compound  system  method  remark  result
amorphous HfO2 with 6.7 OH per nm²  reaction HfCl4 → HfCl3* + Cl* at a full inhibitor layer of octylphosphonic acid (bound by OctPO3H2 + OH* → PC8H17O3* + H* + H2O; 5.0 per nm²), 1.19 nm² cell, gas at 10 Pa  transition-state theory on rev-vdW-DF2//r2SCAN+rVV10  not checked against measurements; from a constrained structure, not a true saddle; one patch of a glass that a learned potential made; the final products' energy is unknown; the reference layer relaxed to a lower form; with estimated vibrations  log₁₀ of the net reaction rate per surface site (s⁻¹) at 150 °C, side reactions ignored -45.0; log₁₀ of the net reaction rate per surface site (s⁻¹) at 250 °C, side reactions ignored -36.7; log₁₀ of the net reaction rate per surface site (s⁻¹) at 350 °C, side reactions ignored -31.1
amorphous SiO2 with 4.1 OH per nm²  reaction O-H* + RuCpEt(CO)2 → O-RuEt(CO)2* + CpH (RuCpEt(CO)2 = dicarbonyl(cyclopentadienyl)(ethyl)ruthenium) at a full inhibitor layer of bis(dimethylamino)dimethylsilane (bound by SiMe2(NMe2)2 + H* → SiC4H12N* + C2H7N; 2.1 per nm²), 1.45 nm² cell  r2SCAN+rVV10  an unconfirmed saddle; one patch of a glass that a learned potential made; the slab has a lower form  r‡(H–C) for the reacting atoms 1.25 Å; r‡(Ru–O) for the reacting atoms 2.28 Å; r‡(O–H) for the reacting atoms 1.37 Å; minimum reacting Ru-C separation at the transition state among 5 2.36 Å; largest of 5 reacting Ru–C interatomic distances at the saddle point 3.02 Å
bare (111) face of copper  reaction [C6H6N]* + Hf(MeCp)2Me2 → Me* + [C6H6N]Hf(MeCp)2Me (Hf(MeCp)2Me2 = dimethylbis(methylcyclopentadienyl)hafnium) at a full inhibitor layer of aniline (bound by aniline → C6H6N* + ½ H2; 5.4 per nm²), 1.48 nm² cell  rev-vdW-DF2//r2SCAN+rVV10  not checked against measurements; a surface atom is drawn up, over an unknown barrier; an inhibitor lifts off the surface, over an unknown barrier; an unconfirmed saddle  apparent barrier (transition state vs. separated reactants) 1.18 eV; activation energy Ea referenced to the adsorbed state 1.64 eV
TiN(100) (clean surface)  reaction [C4H11O3Si]* + Mo(CO)6 → [C4H11O3Si]Mo(CO)5* + CO at a full inhibitor layer of butyltrihydroxysilane (bound by Si(nBu)(OH)3 → SiC4H11O3* + ½ H2; 5.6 per nm²), less one molecule per cell,, 1.78 nm² cell  rev-vdW-DF2//r2SCAN+rVV10  not checked against measurements; a higher saddle may lie on the way; a structure isn't fully relaxed; from a constrained structure, not a true saddle  apparent barrier (transition state vs. separated reactants) 2.68 eV
bare Ru(0001)  tetrakis(dimethylamido)hafnium adsorbed on a full inhibitor layer of 1,3-diisopropylimidazol-2-ylidene (bound by IiPr → C9H15N2* + ½ H2; 1.9 per nm²), less one molecule per cell,, 1.57 nm² cell  rev-vdW-DF2//r2SCAN+rVV10  not checked against measurements; it binds more strongly between the inhibitors  molecular ΔE_ads (negative for binding) -0.97 eV
bare (110) face of tungsten  reaction Hf(MeCp)2Me2 → C14H19Hf* + H* (by C-H scission; Hf(MeCp)2Me2 = dimethylbis(methylcyclopentadienyl)hafnium) at a full inhibitor layer of acetylacetone (enol) (bound by Hacac → C5H7O2* + ½ H2; 2.7 per nm²), less one molecule per cell,, 1.48 nm² cell  rev-vdW-DF2//r2SCAN+rVV10  not checked against measurements  apparent barrier (transition state vs. separated reactants) -0.37 eV; activation energy Ea referenced to the adsorbed state 0.86 eV; ETS(inhibited) − ETS(uninhibited), each at its best site 1.70 eV; energy of the adsorbed products relative to the separated reactants -1.43 eV
Cu₂O(100) with a bridging OH density of 5.6 nm⁻², as a model of the native oxide on Cu  bis(ethylcyclopentadienyl)ruthenium adsorbed on a full inhibitor layer of 3-hexyne (bound by hexyne + H* → C6H11*; 2.8 per nm²), 1.43 nm² cell, gas at 10 Pa  transition-state theory on rev-vdW-DF2//r2SCAN+rVV10  not checked against measurements; with estimated vibrations  log10(equilibrium coverage) of the molecularly adsorbed species at 250 °C, as a fraction of sites and with reactions neglected -9.1
amorphous Si₃N₄ with 4.3 NH₂ and 4.3 NH per 100 Å² of surface  reaction Ru(tmm)(CO)3 → Ru(tmm)(CO)2* + CO (Ru(tmm)(CO)3 = tricarbonyl(trimethylenemethane)ruthenium) at a full inhibitor layer of octylphosphonic acid (bound by OctPO3H2 + NH2* → PC8H18O3* + NH3; 4.3 per nm²), less one molecule per cell,, 1.16 nm² cell, gas at 10 Pa  transition-state theory on optB88-vdW//r2SCAN+rVV10  not checked against measurements; a lower path may exist; a structure isn't fully relaxed; energies may be too low, as the slab itself rearranged; from a constrained structure, not a true saddle; its edge-sharing tetrahedra may be unusually reactive; one patch of a glass that a learned potential made; the final products' energy is unknown; the reference layer relaxed to a lower form; the slab has a lower form; with estimated vibrations  log₁₀ of the net reaction rate per surface site (s⁻¹) at 150 °C, side reactions ignored -72.9; log₁₀ of the net reaction rate per surface site (s⁻¹) at 250 °C, side reactions ignored -59.0; log₁₀ of the net reaction rate per surface site (s⁻¹) at 350 °C, side reactions ignored -49.5
amorphous MoO₃ surface bearing 4.1 OH groups per square nanometer, a model of the native oxide on Mo metal  MoCl5 adsorbed on a full inhibitor layer of acetic acid (bound by AcOH + OH* → C2H3O2* + H2O; 4.1 per nm²), less one molecule per cell,, 1.46 nm² cell  HSE06-D3(BJ)//r2SCAN+rVV10  not checked against measurements; a structure isn't fully relaxed; one patch of a glass that a learned potential made; the reference layer relaxed to a lower form  molecular ΔE_ads (negative for binding) -0.87 eV
Si(100)-(2×1) surface with one NH₂ and one H per dimer and all NH₂ groups aligned on one side of the row  reaction [C4H9S]* + Ru(tmm)(CO)3 → [C4H9S]Ru(tmm)(CO)2* + CO (Ru(tmm)(CO)3 = tricarbonyl(trimethylenemethane)ruthenium) at a full inhibitor layer of butanethiol (bound by BuSH + NH2* → C4H9S* + NH3; 3.4 per nm²), 1.18 nm² cell  r2SCAN+rVV10  a spectator ligand has slipped on or left its metal; an unconfirmed saddle  r‡(Ru–S) for the reacting atoms 2.49 Å; r‡(Ru–C) for the reacting atoms 2.77 Å